Simulation summary

Task: estimate the GGA-PBEsol result for TiCrN2 (P4/mmm).
Answer: lattice constant a 2.939 Å, lattice constant c 4.135 Å, density 5.944 g/cm³ and mean distance to the nearest neighbour 2.067 Å

Task: estimate the GGA-PBEsol result for wurtzite MgTe (+3% isotropic strain within the (10-10) plane).
Answer: hole mass (harmonic mean over directions) 0.460 m_e

Task: estimate the WC result for Cs4BiTaCl12 (R-3m) (+1% biaxial strain in the (0001) plane, other dimensions held).
Answer: hole mass (harmonic mean over directions) 3.609 m_e

Q: What does GGA-PBE give for MgSnO2 (Ama2)?
A: The volume is 16 Å³/atom.

Task: estimate the r²SCAN result for tetragonal SrCuMnAs2 (I-4m2, No. 119).
Answer: lattice constant a 4.061 Å, lattice constant c 12.51 Å, density 5.731 g/cm³ and mean distance to the nearest neighbour 2.658 Å

Q: What does GGA-PBEsol give for hexagonal MnS (P6_3/mmc, No. 194) (lattice fixed to that of MnSe)?
A: The bulk modulus is 42 GPa.
When unstrained MnS (alabandite, Fm-3m) is measured, the bulk modulus is 72 GPa (powder, isothermal, static compression).

Task: estimate the GFN1-xTB (tight binding) result for W3ReS4Se4 (P3m1).
Answer: theoretical band gap 0.0 eV

Q: What does GW (G0W0@LDA) give for wurtzite AlSb?
A: The theoretical band gap is 1.4 eV.
Measurements on AlSb (sphalerite, F-43m) find a band gap of 1.58 eV (300 K, indirect).

Q: What does SevenNet-0 (machine-learned potential) give for tetragonal MnCoNi6 (P4/mmm, No. 123)?
A: The volume is 11 Å³/atom.

Q: What does r2SCAN+D3(BJ) give for hexagonal GaBNSb (P-6m2, No. 187) (remark: doubtful)?
A: The density of states within about 0.2 eV of the Fermi level is 0.008 states/eV per atom.

Q: What does DFT-LDA give for cubic perovskite BaNbO3 (Pm-3m)?
A: The Poisson's ratio (Hill average) is 0.276, the longitudinal speed of sound in a polycrystal is 7.052 km/s, the transverse speed of sound in a polycrystal is 3.921 km/s and the elastic Debye temperature is 548.6 K.

Q: What does rSCAN give for hexagonal AuAg (P6_3/mmc, No. 194)?
A: The density of states within about 0.2 eV of the Fermi level is 0.260 states/eV per atom.